According to r²SCAN, ScZr4In in Cmmm has a cell volume per atom of 23.0 Å³ per atom.